First-principles data

rev-vdW-DF2//r²SCAN+rVV10 run on bare Cu(111), reaction RuO4 → RuO3* + O* at a full inhibitor layer of aniline (bound by aniline → C6H6N* + ½ H2; 5.4 per nm²), less one molecule per cell,, 1.48 nm² cell (remark: not checked against measurements) finished: adsorbed-product state energy with respect to the isolated reactants = -1.29 eV
r²SCAN + Boltzmann transport with a constant mean free path run on Pt5Se4 in P21/c, r2SCAN structure, axes b < a < c (remark: this method missed its lab check; the bands' parts of the mean Hall coefficient nearly cancel, so unequal scattering could change even its sign) finished: directionally averaged low-field Hall coefficient R0 at T = 295 K = 2.67 ×10⁻¹⁰ m³/C
r²SCAN on HSE06 geometries run on beta-Si3N4 in #176, Mn_Si center, charge -1, spin 2, about Cs symmetry, nucleus: N with 2 Si at 1.67 Å and 1 Mn at 1.93 Å, 1.93 Å from the atom with the most spin, mean of 2 alike finished: ¹⁴N NQCC = 0.98 MHz, spin density integrated over the atom's Voronoi cell = 0.089 electrons
DFT-HSE06 run on wurtzite GaN, Ar_i center, lowest-energy state along the hop path (remark: not checked against measurements) finished: relaxation volume of the defect with charge 0 = 21.2 Å3
DFT-HSE06 run on interstitial O in a stack of amorphous HfO2 and amorphous SiO2 between TiN(001) electrodes with 1.7 more O per nm², 3.2 Å inside the electrode from interface 1 (with the amorphous HfO2), 8.6×10¹³ per cm² (remark: one site in one model; not checked against measurements) finished: formation energy at the metal gate Fermi level, chemical potential from O2 molecules = 1.64 eV
RPBE//rev-vdW-DF2 run on the reaction C2H4* → CH2CH* + H* on Si-terminated CoSi2(111) finished: energy barrier for the surface reaction from the adsorbed initial state = 0.95 eV, Ea,app (from the gas-phase reactant) = 0.84 eV
r²SCAN+rVV10 run on polar orthorhombic (Pca21) Hf0.5Zr0.5O2 with Sc on 6.25% of the cation sites and compensating vacancies on 1.56% of the O sites, clamped to the polar phase's (001) plane at -1% biaxial strain, in its own lowest orientation, one quasi-random Hf15Zr15Sc2O63 cell finished: average Bader charge per Sc atom = 2.11 e, average Bader charge per Hf atom = 2.72 e, average Bader charge per Zr atom = 2.69 e, average Bader charge per O atom = -1.35 e
ωB97M-V//r²SCAN+rVV10 run on bulk YF3 in Pnma, etch reaction YF3(s) + pyridine(g) → YF3(py)(g) (py = pyridine) (remark: only r2SCAN+rVV10 has a lab check's verdict) finished: overall reaction energy per atom removed = 3.36 eV
transition-state theory on r²SCAN+rVV10 run on amorphous SiO2 with 4.1 OH/nm², reaction [CH3O3S]* + MoO2Cl2 → Cl* + [CH3O3S]MoO2Cl at a full inhibitor layer of methanesulfonic acid (bound by MeSO3H + OH* → CH3SO3* + H2O; 3.4 per nm²), surface cell area 1.45 nm², p = 10 Pa (remark: not checked against measurements; an unconfirmed saddle; one patch of a glass that a learned potential made; the slab has a lower form; with estimated vibrations) finished: log10(r_net / s⁻¹) per site at 250 °C, competing reactions neglected = -10.3, log10(r_net / s⁻¹) per site at 400 °C, competing reactions neglected = -8.1, log10(r_net / s⁻¹) per site at 550 °C, competing reactions neglected = -6.6
DFT-PBEsol run on w-Al0.67Sc0.33N:Y with Y at 8.33% of cation sites, (0001) film, 0% biaxial strain, one Al28Sc16Y4N48 SQS (remark: not checked against measurements) finished: open-circuit LA velocity along c, vL^D = 7.99 km/s
PW6B95-D3(BJ)//ωB97X-D3(BJ) run on reactant-side complex (gas-phase protolysis, MoO2Br2 + CH3OH → MoO2(CH3O)Br + HBr), singlet state (remark: not checked against measurements) finished: enthalpy at 298 K with respect to the infinitely separated reactants = -40.6 kJ mol⁻¹
LAK + Boltzmann transport with a constant relaxation time run on C15 Os2La, r2SCAN-relaxed structure (remark: the same calculation in r2SCAN missed its lab check on Hall coefficients for a constant mean free path) finished: normal Hall coefficient at 295 K (low field, negative for n-type conduction) = 1.40 ×10⁻¹⁰ m³/C
DFT-r2SCAN run on Al in Fm-3m, under a constant hydrostatic pressure of 8 GPa, in tension along [111], other stresses relaxed, stress and strain counted from the hydrostatic state (remark: not checked against measurements; in r2SCAN an instability sets in before the peak) finished: ideal tensile strength (ITS, first local maximum in true stress) = 20.0 GPa, engineering strain at the peak of the tensile stress–strain curve = 27.5 %
r²SCAN+rVV10 run on perovskite-phase SrTiO3, (111) film at +1% biaxial strain, space group Cc, pseudocubic axes a ≤ b ≤ c (remark: not checked against measurements) finished: unit-cell dimension a = 3.915 angstrom, b lattice parameter = 3.916 angstrom, unit-cell dimension c = 3.917 angstrom, V/f.u. = 60.05 Å3, mean octahedron–anion–octahedron bond angle = 173.0 deg, max. cell-angle deviation from 90° = 0.6 deg
r²SCAN-D4//ωB97X-D3(BJ) run on the gas-phase dissociative electron attachment e⁻ + guan → (CH3)2CHNCNCH(CH3)2⁻ + NMe2, parent molecule: the neutral radical of the N,N'-diisopropyl-2-dimethylamidoguanidinato ligand (remark: not checked against measurements) finished: minimum energy thermochemically required for the reaction at 0 K = 0.95 eV
PBEsol on rescaled r²SCAN geometries run on AlCo in #221, bound F–vacancy pair, with the vacancy on the Co site,, F uptake from HF with H2 evolution, at a site bordered by 1 Co and 4 Al, counting the cost of creating the vacancy by moving one Co to its elemental phase (remark: not checked against measurements; run without spin, though r2SCAN would give the crystal moments) finished: energy of solution ΔE_sol (ZPE not included) = 2.49 eV, solution energy including r2SCAN zero-point energy = 2.41 eV
rev-vdW-DF2 with spin-orbit coupling run on 5-layer stack of WS2 in AbA CaC BcB CbC BcB stacking, stacking written from the bottom layer up, anion sites capitalized (remark: not checked against measurements) finished: conduction band minimum at 0.53 of the way along Γ–K relative to the top vacuum level = -4.356 eV, share of the CBM partial charge density in layer 1 from the bottom = 5 %, share of the CBM partial charge density in layer 2 from the bottom = 21 %, share of the CBM partial charge density in layer 3 from the bottom = 45 %, share of the CBM partial charge density in layer 4 from the bottom = 18 %, share of the CBM partial charge density in layer 5 from the bottom = 12 %
ωB97M-V//PBE0-D3(BJ) run on the gas-phase reaction GaMe2I → GaMe2 + I (remark: not checked against measurements) finished: bond dissociation enthalpy (BDE) at 298 K = 319.4 kJ mol⁻¹, ΔG (298 K, 1 bar) = 281 kJ mol⁻¹, ΔG (500 K, 1 bar) = 254 kJ mol⁻¹, ΔG (700 K, 1 bar) = 227 kJ mol⁻¹
optB86b-vdW run on 1L-PtS2 on polar 1L-CuInP2S6, √3×√3/1×1 supercell, twist angle 30°, polar layer strained to match, its polarization pointing away from PtS2, which is on its Cu-free side (remark: not checked against measurements) finished: binding energy per area between adjacent layers = 21.08 meV Å⁻², perpendicular distance between facing atomic planes of neighbouring layers = 2.980 angstrom, electrostatic potential difference (top vacuum minus bottom vacuum) = -0.619 V
r²SCAN+rVV10 run on freestanding (101)-oriented nonpolar Pbcn HfO2 thin film with a thickness of 8 cation layers, indices in the a, b, c = 4.9, 5.7, 5.2 Å setting, adsorbate-free (remark: not checked against measurements) finished: specific surface energy (mean of both faces) = 1.93 J/m2, excess energy over the monoclinic bulk crystal (space group P21/c) = 735.5 meV per cation, E(parent bulk) − E(monoclinic P21/c bulk) = 120.4 meV per cation, magnitude of the vacuum-level offset between the two faces = 0.00 eV
LAK with a full core hole on r²SCAN geometries run on a-In–Ga–Zn–O with cation ratio In:Ga:Zn = 2:2:1, O atom (of a hydroxyl; neighbours Ga at 1.86 Å (which has 4 O), Ga at 1.92 Å (6 O); H at 0.996 Å; 1.0 Å from the defect) at interstitial H (charge +1; as a hydroxyl; nearest metals Ga at 2.3 Å, Ga at 2.4 Å, Ga at 2.6 Å, Zn at 2.7 Å and In at 2.7 Å) (remark: such values missed their lab check; a learned potential made the glass) finished: ΔE_onset (O K-edge XAS, relative to the same atom without the defect) = 1.80 eV, centre-of-gravity shift of the O K-edge absorption spectrum with respect to the same atom in the defect-free cell = 1.37 eV
harmonic transition-state theory on optB88-vdW//rev-vdW-DF2 run on dissociation of adsorbed CHNC(CH3)NC into adsorbed CNC(CH3)NC and H on Ru(0001) (remark: the same calculation in rev-vdW-DF2 missed its lab check on barriers) finished: log10 of the forward rate constant in s⁻¹ at 200 °C = 9.1, log10 of the forward rate constant in s⁻¹ at 300 °C = 9.8, log10 of the forward rate constant in s⁻¹ at 400 °C = 10.3, log10 of the backward rate constant in site⁻¹ s⁻¹ at 300 °C and unit coverages = 6.2
r²SCAN + T-matrix and Boltzmann transport run on α-Al2O3, Mg_i center, q = +2, w/o free-carrier scattering, directional avg. (remark: this method missed its lab check on dopants that give free carriers; the defect's scattering is probably a little low) finished: critical defect density nc for a 10% loss of lattice thermal conductivity (LTC) at 300 K = 4.5e+19 per cm³, critical defect density nc for a 50% loss of lattice thermal conductivity (LTC) at 300 K = 8.9e+20 per cm³
HSE06//r²SCAN+rVV10 run on rearranged clean β-Ga2O3(010) + 7.3 H(ads) per nm², lateral cell area of 1.37 nm² (remark: a rebuilt layer, which a real surface needn't reach) finished: change in vacuum level on surface modification, aligned to the potential in the slab interior = -1.65 eV